Computed values

When the band of the O-H stretch of hydrogen-bonded OH bonded to Si (one mode per cell) at the reacting site after the step Ta-O-H* + HfCl4 → Ta-O-HfCl3* + HCl (earlier: TaCl5 binds at O-H and loses Cl as HCl, then H2O replaces the grafted group's Cl with OH, releasing HCl (four times)) on hydroxylated α-cristobalite SiO2(101) (single silanols, 4.9 OH/nm²) (A_cell = 1.6 nm²) is calculated with r²SCAN+rVV10 (remark: the product may have lower forms), the bond length averaged over the stretching bonds is 0.977 angstrom, the longitudinal interatomic force constant (Cartesian IFC) of the bond is 42.3 eV/Å² and the H···O hydrogen-bond length is 1.85 angstrom.